Simulation summary

Within GLLB-SC, Sc$_{2}$InN$_{3}$ (space group Immm) (remark: doubtful) is found to have a hole mass (harmonic mean over directions) of 0.646 m_e. MgAg (space group R$\bar{3}$m) was studied in EAM (force field) (remark: doubtful: it relaxed to a cell whose proportions differ from the given one's by over 8%; without LO-TO splitting), where its highest zone-center phonon frequency equals 243 cm⁻¹. SrGa2 (space group P6/mmm) was studied in WC, where its density of states at the Fermi level equals 0.419 states/eV per atom and its mean Fermi velocity equals 5.865 10⁵ m/s. CoIr$_{3}$Ge$_{2}$Si$_{2}$ (space group P4mm) was studied in PET-OMat-S (machine-learned potential), where its formation energy equals -0.24 eV per atom. Sr$_{4}$Ni$_{9}$O$_{17}$ (space group C2) was studied in PBE+U, where its net magnetic moment equals 0.47 μB per atom. Within HSE06@PBE, WSTe (space group R3m) ((0001)-plane biaxial strain: +0.5%) is found to have a calculated band gap of 0.86 eV. BaSrIn2As2 (space group Pm) (on the lattice of BaSrAl2As2) was studied in GGA-PBEsol, where its mean distance to the nearest neighbour equals 2.788 Å and its mean distance from the In site to its 3 nearest neighbours equals 2.706 Å. Fe$_{3}$MnPtNi (space group P3m1) was studied in DFT-LDA, where its density equals 11.61 g/cm³, its mean distance to the nearest neighbour equals 2.390 Å, its lattice constant a equals 3.977 Å, its lattice constant c equals 4.976 Å and its mean distance from the Mn site to its 11 nearest neighbours equals 2.535 Å.